First-principles data

compound; space group; case; theory; remark; substitution energy E_sub [eV]
Y6SbP2Se3; P-1; As substituting for P, 1 in 6; DFT-HSE06; -; 0.21
tetradymite-type Sb2SeTe2; R-3m; germanium-for-selenium substitution, 1 of 7 replaced; optB88-vdW; -; 1.88
Ag5PO4Se; P4/nmm; Sn substituting for P, 1 in 4; DFT (LDA); doubtful: it includes the strain energy of another functional's geometry; 5.09
cubic strontium titanium oxide; -; molybdenum-for-titanium substitution, 1 of 8 replaced; DFT-r2SCAN; -; 4.27
Sc6Ru5Fe; C2/m; palladium-for-ruthenium substitution (site 1 of 3), 1 of 10 replaced; DFT-HSE06; doubtful: it includes the strain energy of another functional's geometry; -1.22
HfTa2AlC2; P63/mmc; Ge substituting for C, 1 in 16; r²SCAN+SOC; doubtful: it includes the strain energy of another functional's geometry; 4.53
Gd6FeBi2; P-62m; tin-for-bismuth substitution, 1 of 6 replaced; DFT-r2SCAN; -; 0.41
Cd4Hg2S3Se3; Pmm2; iodine-for-selenium substitution (site 1 of 3), 1 of 6 replaced; DFT-PBEsol; -; 0.80
Mo2Ga2C; P63/mmc; zinc-for-molybdenum substitution, 1 of 16 replaced; DFT-r2SCAN; doubtful; 1.50
Fe2Al3Si; Fd-3m; gallium-for-iron substitution, 1 of 8 replaced; DFT-PBEsol; -; 1.83
NbMo3S6Se2; Pm; antimony-for-selenium substitution (next to 1 Mo and 2 Nb), 1 of 4 replaced; DFT-r2SCAN; doubtful: it includes the strain energy of another functional's geometry; 1.90
ScSbSe2Te; P1; tin-for-antimony substitution (next to 6 Se), 1 of 6 replaced; r²SCAN+D3(BJ); doubtful: it includes the strain energy of another functional's geometry; -0.18
orthorhombic BaSi2; Pnma; Au substituting for Si (site 1 of 3), 1 in 32; r²SCAN+rVV10; -; 0.95
RaAs3; C2/m; La substituting for Ra, 1 in 8; DFT-r2SCAN; -; 0.04
TaNi3; P63/mmc; vanadium-for-tantalum substitution, 1 of 6 replaced; optB88-vdW; doubtful: it includes the strain energy of another functional's geometry; 0.56
Ba2TaRuO6; Cmmm; Cl substituting for O (next to 2 Ru), 1 in 18; rMS-RPBEl; doubtful: it includes the strain energy of another functional's geometry; 2.11